First-principles data

C2Hf4InZn (P-6m2, no. 187) (on the lattice of MgHf4InC2) was studied in r2SCAN, where its D(E) averaged from about 0.2 eV below to about 0.2 eV above EF equals 0.405 states/eV per atom. Within LAK, NbSi3C4 (R3m) is found to have a D(E) averaged from about 0.2 eV below to about 0.2 eV above EF of 0.326 states/eV per atom. MgPd2Pt (P4/mmm, no. 123) was studied in HSE06, where its D(E) averaged from about 0.2 eV below to about 0.2 eV above EF equals 0.577 states/eV per atom and its average vF equals 5.584 10⁵ m/s. B2HfIr2 (I4/mmm, no. 139) (on the lattice of HfCo2B2) was studied in HSE06, where its D(E) averaged from about 0.2 eV below to about 0.2 eV above EF equals 0.244 states/eV per atom.